Calculated properties

| compound | symmetry | system | theory | formation energy of a close antisite pair [eV] |
|---|---|---|---|---|
| Ca₂Al₂O₅ (C2A) | Ima2 | Al–Ca antisite pair, charge: 0 | r²SCAN | 3.37 |